Calculated properties

- rhombohedral Sn2AuS in R-3m, No. 166: r2SCAN interband contribution to ε2 at 3 eV 13, interband contribution to ε2 at 5 eV 4.9
- tetragonal AlAu2CaSi in I-4m2, No. 119: r2SCAN zz component of the Ca electric-field-gradient tensor in its principal axis system 2.12 ×10²¹ V/m², EFG asymmetry parameter η at the Ca site 0.00, magnitude of the Ca quadrupole coupling constant 2.09 MHz, highest Ca NQR frequency 0.449 MHz, zz component of the Al electric-field-gradient tensor in its principal axis system -1.46 ×10²¹ V/m², EFG asymmetry parameter η at the Al site 0.00
- KBe2NpBr8 in R-3: r²SCAN+rVV10 shifted to the HSE06 gap refractive index extrapolated to infinite wavelength 1.80, electronic dielectric constant 3.23, index of refraction at 589 nm 1.83, birefringence Δn at long wavelengths 0.023, Δn at 589 nm 0.028, Abbe number Vd 37
- tetragonal Sn3ZnNi4Y2 in P-4m2, No. 115: r2SCAN mean Bader charge on yttrium atoms 1.74 e, mean Bader charge on nickel atoms -0.66 e, mean Bader charge on zinc atoms -0.07 e, mean Bader charge on tin atoms -0.26 e
- orthorhombic Pt3Co in Pmmm, No. 47: r2SCAN ρλ product along the least favorable axis 10.7 ×10⁻¹⁶ Ω m², degree of spin polarization of the current 13 %
- cubic CoAsS in P213, No. 198: r2SCAN second-order elastic constant C11 343 GPa, second-order elastic constant C12 41.7 GPa, second-order elastic constant C44 103 GPa
- monoclinic HfAs8O18 in C2/c, No. 15: r2SCAN average volume per atom 13.7 Å³/atom
- CaIrIn6 in P4/mmm: r2SCAN electron occupation of the 5d subshell per iridium atom 8.2, barycentre of the filled part of the Ir 5d band referenced to the Fermi energy -2.38 eV, electron occupation of the 5s subshell per indium atom 1.1, barycentre of the filled part of the In 5s band referenced to the Fermi energy -5.82 eV, electron occupation of the 5p subshell per indium atom 2.1, barycentre of the filled part of the In 5p band referenced to the Fermi energy -3.17 eV
- rhombohedral Fr2HfB2O6 in R-3m, No. 166: r2SCAN band gap Eg neglecting spin-orbit coupling (r2SCAN) 3.32 eV
- trigonal Zn8AgMg3 in P3m1, No. 156: r2SCAN reflectivity for light of wavelength 450 nm 78 %, reflectivity for light of wavelength 550 nm 76 %, reflectivity for light of wavelength 633 nm 76 %, reflectivity for light of wavelength 650 nm 75 %
- monoclinic InZnBa in C2/m, No. 12: r2SCAN shortest Zn–In bond length 2.91 Å, minimum Zn–Zn interatomic distance 2.91 Å, shortest Ba–Zn bond length 3.40 Å
- monoclinic AgS4 in C2/m, No. 12: r²SCAN+rVV10 mean Bader charge on silver atoms 0.52 e, mean Bader charge on sulfur atoms -0.13 e